| Formula | Space group | Case | Method | ε(0) |
|---|---|---|---|---|
| NaLaIn2Cl6 | R3 | - | DFT (PBEsol) | 14.2 |
| FrCsAgGaF6 | F-43m | - | r2SCAN+D3(BJ)-ATM | 7.6 |
| MgCd2S3 | Cmc21 | - | r2SCAN meta-GGA | 7.9 |
| Cs3PS3 | R3m | -0.75% uniaxial strain along [1-100] | r2SCAN meta-GGA | 8.7 |